Hg3Bi2 (P-3m1, #164) by PET-OMat-S (machine-learned potential) -> volume 30.2 Å³ per atom
LuLa4Sc3Si4 (C2/m, #12) by PBEsol -> volume 24.7 Å³ per atom
GeBiSb3Te7 (P3m1), -3.6% biaxial strain in the (0001) plane, other dimensions held by LDA -> computed band gap 0.00 eV
Hf5SiN8 (F-43m, #216) by PET-OMAD-S (machine-learned potential) -> lowest optical phonon at the zone centre (negative if imaginary) 60.05 cm⁻¹
Zn3SeTe2 (P3m1) by PET-OMAD-S+D3(BJ) (machine-learned potential) -> lowest optical phonon at the zone centre (negative if imaginary) 26.06 cm⁻¹
Zn2SSe (P-4m2, #115) by PBE+D3(BJ) -> energy relative to the P63mc structure -5.14 meV/atom
HfWO5 (Pm, #6) by PBEsol -> density 7.711 g/cm³, mean distance to the nearest neighbour 1.895 Å, lattice constant a 3.875 Å, lattice constant b 3.795 Å, lattice constant c 6.558 Å, β of the conventional cell 98.98 °
Cd3BiPAs2 (P-6m2, #187) by LDA -> energy of formation 0.17 eV per atom
NaFeMnO4 (Imma, #74), +1.5% [001] uniaxial strain by PBEsol -> computed band gap 0.00 eV
PbGe3 (P3m1) by SevenNet-l3i5 (machine-learned potential) -> volume 28.5 Å³ per atom
Sn2Si3CGe4 (R3m), at 4 GPa by vdW-DF -> volume 22.7 Å³ per atom
Mg2CdZnO4 (C2, #5) by MACE-MPA-0 (machine-learned potential) -> transverse speed of sound in a polycrystal 3.446 km/s, elastic Debye temperature 518.8 K
γ-P3N5 (Imm2) by HSE06@PBE -> computed band gap 4.17 eV [measured: P3N5 (amorphous): optical gap = 5.1 eV (film, approximate value)]
TiGe (P63/mmc, #194) by r²SCAN (remark: without LO-TO splitting) -> top optical phonon 310 cm⁻¹
elpasolite Cs2LiLaCl6 by GW (G₀W₀@PBE) (remark: doubtful: the result may have an error that comes from the set-up or the analysis) -> computed smallest direct gap 10.35 eV
NiGaBO4 (Pnma) by PBE+U -> energy of formation -2.18 eV per atom